Computed values

With binary-encounter-Bethe (BEB) theory on G0W0 levels//ωB97X-D3(BJ), we obtain for gaseous NF3 (name: nitrogen trifluoride) (remark: not checked against measurements) an electron-impact ionization rate coefficient (Maxwellian electrons, kT = 2 eV) of 1e-17 m³/s, an electron-impact ionization rate coefficient (Maxwellian electrons, kT = 3 eV) of 1.8e-16 m³/s, an electron-impact ionization rate coefficient (Maxwellian electrons, kT = 5 eV) of 2.2e-15 m³/s and an electron-impact ionization rate coefficient (Maxwellian electrons, kT = 10 eV) of 1.9e-14 m³/s. Calculations on gaseous CuCp(SMe2) (name: (cyclopentadienyl)(dimethyl sulfide)copper) with binary-encounter-Bethe (BEB) theory on G0W0 levels//ωB97X-D3(BJ) (remark: not checked against measurements) yield an electron-impact ionization rate coefficient (Maxwellian electrons, kT = 2 eV) of 1.4e-15 m³/s, an electron-impact ionization rate coefficient (Maxwellian electrons, kT = 3 eV) of 7.7e-15 m³/s, an electron-impact ionization rate coefficient (Maxwellian electrons, kT = 5 eV) of 4e-14 m³/s and an electron-impact ionization rate coefficient (Maxwellian electrons, kT = 10 eV) of 1.8e-13 m³/s. With binary-encounter-Bethe (BEB) theory on G0W0 levels//ωB97X-D3(BJ), we obtain for gaseous SeO2Br (name: bromodioxoselenium) (remark: not checked against measurements) an electron-impact ionization rate coefficient (Maxwellian electrons, kT = 2 eV) of 1.6e-16 m³/s, an electron-impact ionization rate coefficient (Maxwellian electrons, kT = 3 eV) of 1.6e-15 m³/s, an electron-impact ionization rate coefficient (Maxwellian electrons, kT = 5 eV) of 1.2e-14 m³/s and an electron-impact ionization rate coefficient (Maxwellian electrons, kT = 10 eV) of 6.7e-14 m³/s. With binary-encounter-Bethe (BEB) theory on G0W0 levels//ωB97X-D3(BJ), we obtain for gaseous BBrI2 (name: bromodiiodoborane) (remark: not checked against measurements) an electron-impact ionization rate coefficient (Maxwellian electrons, kT = 2 eV) of 7.6e-16 m³/s, an electron-impact ionization rate coefficient (Maxwellian electrons, kT = 3 eV) of 5.7e-15 m³/s, an electron-impact ionization rate coefficient (Maxwellian electrons, kT = 5 eV) of 3.3e-14 m³/s and an electron-impact ionization rate coefficient (Maxwellian electrons, kT = 10 eV) of 1.5e-13 m³/s. Calculations on gaseous As(iPr)Cl2 (name: dichloro(isopropyl)arsine) with binary-encounter-Bethe (BEB) theory on G0W0 levels//ωB97X-D3(BJ) (remark: not checked against measurements) yield an electron-impact ionization rate coefficient (Maxwellian electrons, kT = 2 eV) of 4.3e-16 m³/s, an electron-impact ionization rate coefficient (Maxwellian electrons, kT = 3 eV) of 3.8e-15 m³/s, an electron-impact ionization rate coefficient (Maxwellian electrons, kT = 5 eV) of 2.6e-14 m³/s and an electron-impact ionization rate coefficient (Maxwellian electrons, kT = 10 eV) of 1.4e-13 m³/s. Calculations on gaseous FeH2(CO)2 (name: dicarbonyldihydridoiron) with binary-encounter-Bethe (BEB) theory on Hartree-Fock orbitals with an ωB97M-V threshold (remark: not checked against measurements) yield an electron-impact ionization rate coefficient (Maxwellian electrons, kT = 2 eV) of 2e-16 m³/s, an electron-impact ionization rate coefficient (Maxwellian electrons, kT = 3 eV) of 1.6e-15 m³/s and an electron-impact ionization rate coefficient (Maxwellian electrons, kT = 5 eV) of 1e-14 m³/s. Calculations on gaseous Hf(NEtMe)4 (name: tetrakis(ethylmethylamido)hafnium (TEMAH)) with binary-encounter-Bethe (BEB) theory on G0W0 levels//ωB97X-D3(BJ) (remark: not checked against measurements) yield an electron-impact ionization rate coefficient (Maxwellian electrons, kT = 2 eV) of 2.2e-15 m³/s, an electron-impact ionization rate coefficient (Maxwellian electrons, kT = 3 eV) of 1.4e-14 m³/s, an electron-impact ionization rate coefficient (Maxwellian electrons, kT = 5 eV) of 8e-14 m³/s and an electron-impact ionization rate coefficient (Maxwellian electrons, kT = 10 eV) of 3.8e-13 m³/s. With binary-encounter-Bethe (BEB) theory on G0W0 levels//ωB97X-D3(BJ), we obtain for gaseous CuCl(NMe3) (name: chloro(trimethylamine)copper) (remark: not checked against measurements) an electron-impact ionization rate coefficient (Maxwellian electrons, kT = 2 eV) of 5.2e-16 m³/s, an electron-impact ionization rate coefficient (Maxwellian electrons, kT = 3 eV) of 3.7e-15 m³/s, an electron-impact ionization rate coefficient (Maxwellian electrons, kT = 5 eV) of 2.2e-14 m³/s and an electron-impact ionization rate coefficient (Maxwellian electrons, kT = 10 eV) of 1.1e-13 m³/s. With binary-encounter-Bethe (BEB) theory on G0W0 levels//ωB97X-D3(BJ), we obtain for gaseous Co(CO)2(NO)(SMe2) (name: dicarbonyl(dimethyl sulfide)(nitrosyl)cobalt) (remark: not checked against measurements; spin-contaminated) an electron-impact ionization rate coefficient (Maxwellian electrons, kT = 2 eV) of 8.2e-16 m³/s, an electron-impact ionization rate coefficient (Maxwellian electrons, kT = 3 eV) of 5.1e-15 m³/s, an electron-impact ionization rate coefficient (Maxwellian electrons, kT = 5 eV) of 2.9e-14 m³/s and an electron-impact ionization rate coefficient (Maxwellian electrons, kT = 10 eV) of 1.5e-13 m³/s. Calculations on gaseous NEt3 (name: triethylamine) with binary-encounter-Bethe (BEB) theory on G0W0 levels//ωB97X-D3(BJ) (remark: not checked against measurements) yield an electron-impact ionization rate coefficient (Maxwellian electrons, kT = 2 eV) of 4.9e-16 m³/s, an electron-impact ionization rate coefficient (Maxwellian electrons, kT = 3 eV) of 3.8e-15 m³/s, an electron-impact ionization rate coefficient (Maxwellian electrons, kT = 5 eV) of 2.5e-14 m³/s and an electron-impact ionization rate coefficient (Maxwellian electrons, kT = 10 eV) of 1.4e-13 m³/s. Calculations on gaseous MoCl4(NMe2) (name: tetrachloro(dimethylamido)molybdenum) with binary-encounter-Bethe (BEB) theory on Hartree-Fock orbitals with an ωB97M-V threshold (remark: not checked against measurements) yield an electron-impact ionization rate coefficient (Maxwellian electrons, kT = 2 eV) of 4.4e-16 m³/s and an electron-impact ionization rate coefficient (Maxwellian electrons, kT = 3 eV) of 4e-15 m³/s. Calculations on gaseous SnF4(NH3) (name: amminetetrafluorotin) with binary-encounter-Bethe (BEB) theory on G0W0 levels//ωB97X-D3(BJ) (remark: not checked against measurements) yield an electron-impact ionization rate coefficient (Maxwellian electrons, kT = 2 eV) of 3.9e-17 m³/s, an electron-impact ionization rate coefficient (Maxwellian electrons, kT = 3 eV) of 6.1e-16 m³/s, an electron-impact ionization rate coefficient (Maxwellian electrons, kT = 5 eV) of 6.6e-15 m³/s and an electron-impact ionization rate coefficient (Maxwellian electrons, kT = 10 eV) of 4.9e-14 m³/s. With binary-encounter-Bethe (BEB) theory on G0W0 levels//ωB97X-D3(BJ), we obtain for gaseous Se(vinyl) (name: vinylselenium) (remark: not checked against measurements) an electron-impact ionization rate coefficient (Maxwellian electrons, kT = 2 eV) of 5.2e-16 m³/s, an electron-impact ionization rate coefficient (Maxwellian electrons, kT = 3 eV) of 3.4e-15 m³/s, an electron-impact ionization rate coefficient (Maxwellian electrons, kT = 5 eV) of 1.8e-14 m³/s and an electron-impact ionization rate coefficient (Maxwellian electrons, kT = 10 eV) of 8.1e-14 m³/s. With binary-encounter-Bethe (BEB) theory on G0W0 levels//ωB97X-D3(BJ), we obtain for gaseous RuCl2(CO)2 (name: dicarbonyldichlororuthenium) (remark: not checked against measurements) an electron-impact ionization rate coefficient (Maxwellian electrons, kT = 2 eV) of 4.3e-16 m³/s, an electron-impact ionization rate coefficient (Maxwellian electrons, kT = 3 eV) of 3.6e-15 m³/s, an electron-impact ionization rate coefficient (Maxwellian electrons, kT = 5 eV) of 2.3e-14 m³/s and an electron-impact ionization rate coefficient (Maxwellian electrons, kT = 10 eV) of 1.2e-13 m³/s. With binary-encounter-Bethe (BEB) theory on Hartree-Fock orbitals with an ωB97M-V threshold, we obtain for gaseous CoH(iPr-amd) (name: (N,N'-diisopropylacetamidinato)hydridocobalt) (remark: not checked against measurements; its ionization threshold is unsure) an electron-impact ionization rate coefficient (Maxwellian electrons, kT = 2 eV) of 6.3e-16 m³/s, an electron-impact ionization rate coefficient (Maxwellian electrons, kT = 3 eV) of 4.8e-15 m³/s, an electron-impact ionization rate coefficient (Maxwellian electrons, kT = 5 eV) of 3.1e-14 m³/s and an electron-impact ionization rate coefficient (Maxwellian electrons, kT = 10 eV) of 1.7e-13 m³/s. With binary-encounter-Bethe (BEB) theory on G0W0 levels//ωB97X-D3(BJ), we obtain for gaseous TeCl (name: tellurium monochloride) (remark: not checked against measurements) an electron-impact ionization rate coefficient (Maxwellian electrons, kT = 2 eV) of 5.7e-16 m³/s, an electron-impact ionization rate coefficient (Maxwellian electrons, kT = 3 eV) of 3.7e-15 m³/s, an electron-impact ionization rate coefficient (Maxwellian electrons, kT = 5 eV) of 1.9e-14 m³/s and an electron-impact ionization rate coefficient (Maxwellian electrons, kT = 10 eV) of 8.1e-14 m³/s.